First-principles data

Q: What does DD-RSH-CAM give for an O interstitial (O(i)) in Te-I?
A: The minimum O–Te interatomic distance in charge state 0 is 1.95 angstrom.